Al4NP3 in Amm2, +0.75% biaxial strain in the (001) plane; DFT (PBEsol); lattice parameter along the a axis: 3.687 Å; b lattice parameter: 7.439 Å; lattice constant c: 10.26 Å; density: 2.535 g/cm3; average nearest-neighbor distance: 2.147 Å; shortest N nearest-neighbour distance: 1.971 Å
CsCl$_{2}$ (cesium chloride) in C2/m; DFT (PBEsol); lattice parameter along the a axis: 20.91 Å; b lattice parameter: 4.707 Å; lattice constant c: 4.707 Å; density: 2.997 g/cm3; average nearest-neighbor distance: 2.754 Å; conventional unit-cell parameter β: 102.8 deg
TiPdAu intermetallic in I4mm; r2SCAN meta-GGA; lattice parameter along the a axis: 3.354 Å; lattice constant c: 8.512 Å; density: 12.18 g/cm3; average nearest-neighbor distance: 2.720 Å; shortest Ti nearest-neighbour distance: 2.711 Å; maximum distance from Ti to its first-shell neighbors: 2.944 Å
Cd$_{2}$PbSeTe$_{2}$ in Cm, +0.75% [010] uniaxial strain; r2SCAN meta-GGA; lattice parameter along the a axis: 15.43 Å; b lattice parameter: 4.573 Å; lattice constant c: 6.612 Å; density: 5.816 g/cm3; average nearest-neighbor distance: 2.786 Å; shortest Te nearest-neighbour distance: 2.843 Å
C$_{8}$Mo$_{2}$Si$_{3}$Ti$_{3}$ in P3m1; r2SCAN meta-GGA; lattice parameter along the a axis: 3.178 Å; lattice constant c: 21.96 Å; density: 4.461 g/cm3; average nearest-neighbor distance: 1.947 Å
CaBi$_{2}$ZrO$_{6}$ (calcium bismuth zirconium oxide) in R3, at a pressure of 3 GPa; r2SCAN meta-GGA; lattice parameter along the a axis: 5.887 Å; lattice constant c: 14.54 Å; density: 7.364 g/cm3; average nearest-neighbor distance: 2.157 Å; shortest Zr nearest-neighbour distance: 2.043 Å; maximum distance from Zr to its first-shell neighbors: 2.186 Å
SrNi$_{2}$Si$_{2}$ (strontium nickel silicide) in I4/mmm; r2SCAN meta-GGA; lattice parameter along the a axis: 4.060 Å; lattice constant c: 10.17 Å; density: 5.175 g/cm3; average nearest-neighbor distance: 2.478 Å; mean interatomic distance between silicon and its 4 nearest neighbouring atoms: 2.291 Å
Ba$_{2}$S$_{2}$Te$_{2}$Zr in I4/mmm; r2SCAN meta-GGA; lattice parameter along the a axis: 5.047 Å; lattice constant c: 17.54 Å; density: 5.092 g/cm3; average nearest-neighbor distance: 2.896 Å
ordered Ta$_{0.375}$Nb$_{0.625}$ in P4/mmm; r2SCAN meta-GGA; lattice parameter along the a axis: 3.306 Å; lattice constant c: 13.21 Å; density: 11.59 g/cm3; average nearest-neighbor distance: 2.855 Å
RuIrO4 in Cmmm; r2SCAN meta-GGA; lattice parameter along the a axis: 6.336 Å; b lattice parameter: 6.340 Å; lattice constant c: 3.137 Å; density: 9.417 g/cm3; average nearest-neighbor distance: 1.948 Å
ordered TiPtGe$_{0.5}$Si$_{0.5}$ in P$\bar{4}$m2, biaxially strained by -1.2% in the (001) plane; r2SCAN meta-GGA; lattice parameter along the a axis: 4.127 Å; lattice constant c: 6.001 Å; density: 9.531 g/cm3; average nearest-neighbor distance: 2.543 Å; shortest Ge nearest-neighbour distance: 2.576 Å; maximum distance from Ge to its first-shell neighbors: 2.576 Å
Mg2CdZnTe4 in P-4m2; r2SCAN meta-GGA; lattice parameter along the a axis: 4.521 Å; lattice constant c: 12.85 Å; density: 4.660 g/cm3; average nearest-neighbor distance: 2.754 Å; shortest Cd nearest-neighbour distance: 2.828 Å; maximum distance from Cd to its first-shell neighbors: 2.828 Å